Computed values

Calculations on ZrAl3 [I4/mmm] (D0₂₃ structure, uniaxial tension along [110], all other stresses relaxed) with GGA-PBEsol yield a true tensile stress (at 15% tensile strain) of 17.2 GPa, a true tensile stress (at 17.5% tensile strain) of 17.5 GPa and a true tensile stress (at 20% tensile strain) of 17.1 GPa. Calculations on BAs [F-43m] (under uniaxial strain perpendicular to (100), in-plane lattice parameters fixed) with r²SCAN yield a true tensile stress (at 1.2% tensile strain) of 3.39 GPa, a true tensile stress (at 3% tensile strain) of 8.31 GPa, a true tensile stress (at 6% tensile strain) of 16.0 GPa, a true tensile stress (at 9% tensile strain) of 23.0 GPa, a true tensile stress (at 12% tensile strain) of 29.3 GPa and a true tensile stress (at 15% tensile strain) of 35.0 GPa. Calculations on an ordered alloy with selenium at a site fraction x = 1/16 on the ruthenium sublattice of Ru [P63/mmc] (neutral Ru15Se cell of symmetry Pm, in tension along [0001], other stresses relaxed) with r²SCAN (remark: run without spin, though a magnetic state lies lower at the highest stress; the cell distorts with no load, and only one orientation of that was followed) yield a true tensile stress (at 1% tensile strain) of 4.12 GPa, a true tensile stress (at 2.5% tensile strain) of 10.2 GPa, a true tensile stress (at 5% tensile strain) of 19.1 GPa, a true tensile stress (at 7.5% tensile strain) of 25.6 GPa, a true tensile stress (at 8.8% tensile strain) of 27.7 GPa and a true tensile stress (at 10% tensile strain) of 28.5 GPa. Calculations on an ordered alloy with chromium at a site fraction x = 1/16 on the copper sublattice of Cu [Fm-3m] (neutral Im-3m Cu15Cr cell, [110] uniaxial tensile loading, all other stresses relaxed to zero) with r²SCAN yield a true tensile stress (at 8.8% tensile strain) of 4.85 GPa and a true tensile stress (at 10% tensile strain) of 4.23 GPa. Calculations on Ge3N4 [P63/m] (β-Si3N4 type, [10-10] tension, other stress components relaxed) with RPBE yield a true tensile stress (at 23.1% tensile strain) of 27.2 GPa. With r²SCAN, we obtain for ZrB2 [P6/mmm] (AlB2-type phase, stretched in the [2-1-10] direction under uniaxial stress conditions) (remark: past the first instability in r2SCAN) a true tensile stress (at 27.5% tensile strain) of 59.6 GPa, a true tensile stress (at 30% tensile strain) of 59.0 GPa and a true tensile stress (at 32.5% tensile strain) of 57.6 GPa. Calculations on GaN [F-43m] (tensile loading in the [110] direction, uniaxial stress state) with RPBE yield a true tensile stress (at 1% tensile strain) of 2.52 GPa, a true tensile stress (at 2.5% tensile strain) of 6.07 GPa, a true tensile stress (at 5% tensile strain) of 11.4 GPa, a true tensile stress (at 7.5% tensile strain) of 15.9 GPa, a true tensile stress (at 10% tensile strain) of 19.7 GPa and a true tensile stress (at 12.5% tensile strain) of 22.7 GPa. Calculations on Ni [Fm-3m] (tensile loading in the [100] direction, uniaxial stress state) with GGA-PBEsol (remark: past the first instability in PBEsol) yield a true tensile stress (at 45% tensile strain) of 39.8 GPa.